Ba₂CaPbTi₄O₁₂ in No. 139; GGA-PBEsol (remark: doubtful: the cell and its end members may not have kept one structure); alloy formation enthalpy from the P4/mmm parent compounds BaCaTi₂O₆ and BaPbTi₂O₆ 1.960 meV/atom